Simulation summary

Within r2SCAN+rVV10, polar orthorhombic (Pca21) HfO2 ((011) film at 0% biaxial strain, uniform polarization reversal through the tetragonal structure) (remark: not checked against measurements) is found to have a ferroelectric switching barrier of 87.6 meV per formula unit, a spontaneous polarization Ps (half the switched charge along c) of 53.9 μC/cm2 and an out-of-plane spontaneous polarisation of 38.0 μC/cm2.
A Ga atom (neighbours O at 1.82, 1.82, 1.85 and 1.96 Å; nearest metal Ga at 3.17 Å) in non-crystalline In–Ga–Zn oxide with [In]:[Ga]:[Zn] = 2:2:1 (defect-free, quenched sample 5) was studied in HSE06 ΔSCF on r2SCAN geometries (remark: not checked against measurements; a learned potential made the glass), where its Ga 2p binding energy relative to the average for gallium in the defect-free film equals -0.13 eV.
wurtzite GaN with Ca on 16.7% of the cation sites and Ti on 16.7% of the cation sites ((0001) film at 0% biaxial strain, one quasi-random Ga32Ca8Ti8N48 cell) was studied in r2SCAN+rVV10 (remark: not checked against measurements), where its longitudinal acoustic velocity along c (open circuit) equals 7.08 km s⁻¹.
Within r2SCAN, an O atom (bonded to 4 In; 2.50 Å from the defect) at interstitial H (charge -1; as H on metal; nearest metals In at 2.0 Å, In at 2.1 Å, In at 2.3 Å, Zn at 2.8 Å and Ga at 3.4 Å) in non-crystalline In–Ga–Zn oxide with [In]:[Ga]:[Zn] = 5:1:3 (remark: such values missed their lab check; a learned potential made the glass; usually not the lowest form at this charge) is found to have a ¹⁷O NMR quadrupolar coupling parameter C_Q of -2.23 MHz and a quadrupolar asymmetry of 0.85.
Within transition-state theory on optB88-vdW//r2SCAN+rVV10, the reaction O-H* + Hf(NMe2)4 → O-Hf(NMe2)3* + HNMe2 (with further changes of bonds; Hf(NMe2)4 = tetrakis(dimethylamido)hafnium) on fully OH-covered 4H-SiC(0001) with one OH on each top Si site (0.98 nm² cell, gas at 10 Pa) (remark: r2SCAN+rVV10 missed its lab check on sticking probabilities; no saddle was found; on the hexagonally stacked one of this polytype's two terraces) is found to have a log10 of the fraction of impinging molecules that react at 250 °C of 0.0.
Within r2SCAN, polar o-ZrO2 with 6.25% of the cations replaced by Ce ((111) film at -1% biaxial strain, one quasi-random Zr30Ce2O64 cell, uniform polarization reversal with the polar and spacer layers swapping roles) (remark: the same calculation in r2SCAN+rVV10 missed its lab check; real films switch at far lower fields) is found to have a homogeneous-switching coercive field from the path's steepest slope, forward of 7.6 MV/cm and a backward intrinsic coercive field (maximum-slope estimate from the switching path) of 7.6 MV/cm.
Within LC-ωPBE-D3(BJ)/SMD//B3LYP-D4, OH⁻-induced splitting of Si(OH)2F-OSiH3 (SiO2 model cluster) at its Si–O bond under aqueous conditions (3 further explicit waters, etchant at 1 mol/L, an alternative to the lowest path found, associative path) (remark: this method missed its lab check) is found to have a Gibbs free energy barrier at 25 °C (largest rise from the reactants or any preceding minimum) of 62.0 kJ mol⁻¹.
Hexamethyldisilazane adsorbed on bare (100) face of TiN (1.16 nm² cell, gas at 10 Pa) was studied in transition-state theory on optB88-vdW//r2SCAN+rVV10 (remark: not checked against measurements), where its log10 θeq of the intact molecule at 250 °C, neglecting reactions equals -5.7.